{"formula": "O vacancy near the interface of amorphous Al2O3 on cubic bixbyite In2O3(001)", "case": "interface 2, depth 4.1 Å into a-Al2O3, 3 aluminum neighbors", "xc": "DFT-HSE06", "remark": "one site in one model; one charge is only metastable; a nearby site is lower; a lower state of another sort isn't counted; not converged with the cell's size; a lower structure may be missing; this method missed its lab check", "charge-transition level (+2/+1) above the valence band edge of bixbyite In2O3 [eV]": 4.77, "transition level below conduction band of bixbyite In2O3 (+2/+1) [eV]": -2.17, "(+2/+1) charge transition level above the VBM of amorphous Al2O3 [eV]": 4.47, "separation between the amorphous Al2O3 conduction-band edge and the +2/+1 trap level, E_C − E_t [eV]": 0.96, "charge-transition level (+2/0) above the valence band edge of bixbyite In2O3 [eV]": 4.31, "transition level below conduction band of bixbyite In2O3 (+2/0) [eV]": -1.70}